r2SCAN predicts that CaPd2Cu [I4/mmm] has a shear modulus of 31 GPa and a Young's modulus of elasticity of 85 GPa.
r2SCAN gives HfGeTe3 [#62] a shear modulus of 10 GPa and a Young's modulus of elasticity of 25 GPa.
r²SCAN+rVV10 predicts that Ni2HgSe3 [#164] has a shear modulus of 27 GPa and a Young's modulus of elasticity of 72 GPa.
r²SCAN+rVV10 gives HgSbAs [#156] a shear modulus of 16 GPa and a Young's modulus of elasticity of 41 GPa.
r²SCAN+rVV10 gives FeB12S11O54 [#1] a shear modulus of 40 GPa and a Young's modulus of elasticity of 90 GPa.
r2SCAN gives TaMn3 [Fm-3m] a shear modulus of 66 GPa and a Young's modulus of elasticity of 165 GPa.
r2SCAN gives anti-CdI2-type Ti2O a shear modulus of 121 GPa and a Young's modulus of elasticity of 302 GPa.
r²SCAN+D4 predicts that Sb4Se3 [#166] has a shear modulus of 19 GPa and a Young's modulus of elasticity of 48 GPa.
PBEsol predicts that MoHfGe [#62] has a shear modulus of 100 GPa and a Young's modulus of elasticity of 254 GPa.
r2SCAN predicts that B19 IrMo has a shear modulus of 184 GPa and a Young's modulus of elasticity of 465 GPa.
r²SCAN+rVV10 gives Zn2CdMg2Te5 [#119] a shear modulus of 17 GPa and a Young's modulus of elasticity of 44 GPa.
r2SCAN gives MgCoNi [Amm2] a shear modulus of 60 GPa and a Young's modulus of elasticity of 156 GPa.